PBEsol gives PtNi2CuRu4 (P4mm) an atomic volume of 12.6 Å³/atom.
PET-OMAD-S+D3(BJ) (machine-learned potential) predicts that ScAgTe2 (R3m) has an atomic volume of 26.8 Å³/atom.
r2SCAN gives ZrCaAs2O8 (C2/m) an atomic volume of 14.2 Å³/atom.
HSE06 predicts that NbCoSi (R-3m) has an atomic volume of 14.9 Å³/atom.
PBEsol gives HfTi2VO8 (Immm) an atomic volume of 10.7 Å³/atom.
PBEsol predicts that CdCaOS (Pmm2) has an atomic volume of 17.9 Å³/atom.
PET-MAD-S 1.6+D3(BJ) (machine-learned potential) gives Mg2TeS (Cmmm) an atomic volume of 28.5 Å³/atom.
r2SCAN predicts that Cu4Cd2Si2Te3Se5 (Cm) has an atomic volume of 24.9 Å³/atom.
PBEsol gives NiRu4Zr5 (P4/mmm) an atomic volume of 16.7 Å³/atom.
rev-vdW-DF2 predicts that CrSb3Se8 (R-3m) has an atomic volume of 25.4 Å³/atom.
HSE06 predicts that InCaLiF6 (P3) has an atomic volume of 11.1 Å³/atom.
r2SCAN gives Ti2TaC2N (P-3m1) an atomic volume of 10.3 Å³/atom.
MACE-MPA-0 (machine-learned potential) predicts that V2FeBaAgNaO8 (P3m1) has an atomic volume of 14.6 Å³/atom.
r2SCAN predicts that VNi2Zn3 (P4/mmm) has an atomic volume of 12.2 Å³/atom.
PBEsol gives Pt2La8Se2Te3S (C2/m) an atomic volume of 29.1 Å³/atom.
r2SCAN predicts that Y3Ag3Si2Ge (P-62m) has an atomic volume of 20.3 Å³/atom.
r2SCAN gives BiNaK2 (P63/mmc) an atomic volume of 39.6 Å³/atom.
HSE06 predicts that Pb4STe3 (P4/mmm) has an atomic volume of 32.7 Å³/atom.
PBEsol predicts that MgMo2Si2 (P4/mbm) has an atomic volume of 14.4 Å³/atom.
HSE06 gives ilmenite-type zinc metatitanate (R-3) an atomic volume of 10.3 Å³/atom.
MACE-MPA-0 (machine-learned potential) predicts that Au5Ti3 (P4/mmm) has an atomic volume of 17.3 Å³/atom.
r2SCAN gives SnY4La4Ge3O2 (Amm2) an atomic volume of 25.1 Å³/atom.
r2SCAN gives Ru2Pt2CuAgAl12 (I4mm) an atomic volume of 17.2 Å³/atom.
PBEsol gives Sn4CuCo (P4/mmm) an atomic volume of 20.2 Å³/atom.